Simulation summary

formula, space group, system, functional, result
RbNaAg2Se2Te4, C2, -, HSE06, hole effective mass (harmonic mean over directions) 0.450 m_0; highest Gamma-point phonon wavenumber of the calculated cell 201.0 cm^-1
Hg2Mg3ZnS6, Cm, -, HSE06, ρ_calc 4.349 g/cm^3; ⟨dNN⟩ 2.439 Å; lattice parameter a 19.80 Å; unit cell dimension b 4.049 Å; cell length c 7.022 Å; β (conventional cell) 96.80 degrees
TiCo5, P-62m, -, EAM (force field), elastic tensor component C44 55.42 GPa; νH 0.352; polycrystalline longitudinal elastic wave velocity vl 5.540 km/s; aggregate shear-wave velocity VS 2.650 km/s; Debye temperature from elastic wave velocities 386.6 K
MgZnSSe, Pmm2, -, r2SCAN, minimum optical phonon frequency ω_min at the Γ point (imaginary modes negative) 84.29 cm^-1; directionally averaged lattice thermal conductivity κL at room temperature 15.98 W/m·K; lattice thermal conductivity (κxx + κyy + κzz)/3 at room temperature with one isotope per element 16.92 W/m·K
NbSi, Pnma, -, PBEsol+DMFT, highest long-lived on-site d-electron moment in the paramagnetic (PM) phase 0.095 μB; largest instantaneous d-electron local moment 1.724 μB; effective mass enhancement 1.096
Sc3Pd2Ga3Si, P-62m, -, r2SCAN, volume 17.3 Å3/atom
KZrNO5, C2/c, -, optPBE-vdW, volume 12.8 Å3/atom
MgAl2Se4, I-42m, biaxially strained by +3% in the (001) plane, HSE06, volume 26.2 Å3/atom